When RbSnBrF2 (space group P21/m) is calculated with r²SCAN+rVV10 shifted to the HSE06 gap, the refractive index at 589 nm (perpendicular to the ab plane) is 1.69, the refractive index at 589 nm (along b) is 1.82 and the refractive index at 589 nm (along a) is 2.20.